Simulation summary

crystal	symmetry	case	method	result
Hg2PdHf	P4/mmm, no. 123	-	PET-OMat-S (machine-learned potential)	GH 21.68 GPa; VRH-averaged elastic modulus E 60.82 GPa; C11 134.2 GPa; C12 126.5 GPa; C13 80.80 GPa; C33 115.8 GPa
Ba2CN2Cl2	C2/m, no. 12	-	MACE-MPA-0 (machine-learned potential)	GH 9.49 GPa; VRH-averaged elastic modulus E 26.21 GPa; Poisson's ratio from the Hill-averaged bulk and shear moduli 0.380; speed of sound (longitudinal, polycrystalline) 3.694 km s⁻¹; shear sound speed (polycrystalline) 1.624 km s⁻¹; ΘD (elastic) 185.7 K
Al2ZnNi3	P4/mmm, no. 123	-	PET-OMat-S (machine-learned potential)	GH 53.55 GPa; VRH-averaged elastic modulus E 143.9 GPa; C11 178.9 GPa; C12 142.5 GPa; C13 143.2 GPa; C33 170.4 GPa
La2Pt5Si2	P4/mmm	on the lattice of Y2Pt5Si2	DFT (PBEsol)	GH 57.25 GPa; VRH-averaged elastic modulus E 157.8 GPa; C11 273.3 GPa; C12 167.6 GPa; C13 191.9 GPa; C33 307.4 GPa